{"formula": "Zn2SeTe", "sg": "P3m1", "xc": "PBE", "lattice constant a [Å]": 4.204, "lattice constant c [Å]": 20.67}